DFT results

At the TM level, AgCu2Ru (F-43m) shows an energy of formation of 0.5 eV/atom.

According to TM, Al3PdIr2Ti3 (P-62m) has an energy of formation of -0.8 eV/atom.

At the PBEsol level, Ru3Hf3BP2 (P-62m) shows an energy of formation of -1.0 eV/atom.

At the optB88-vdW level, HfZrPtSe6 (Cm) (remark: doubtful: it includes the strain energy of another functional's geometry) shows an energy of formation of -1.0 eV/atom.

At the PBEsol level, Au3AsSe4 (P-43m) shows an energy of formation of 0.1 eV/atom.

According to PBEsol, Sr3Ga2O6 (I4/mmm) has an energy of formation of -2.5 eV/atom.

According to PET-OMat-S (machine-learned potential), In2N (I41/amd) has an energy of formation of 0.4 eV/atom.

At the MACE-MPA-0 (machine-learned potential) level, W3TiC4 (Cmmm) shows an energy of formation of -0.1 eV/atom.

At the LDA level, Ge3Se2Te (C2/c) shows an energy of formation of -0.2 eV/atom.

At the SOGGA level, Nb6CN5 (P-6m2) shows an energy of formation of -1.2 eV/atom.

According to HSE06, Al3AgTi2 (Cmmm) has an energy of formation of -0.4 eV/atom.

At the PBEsol level, TiHf2In (P4/mmm) shows an energy of formation of -0.1 eV/atom.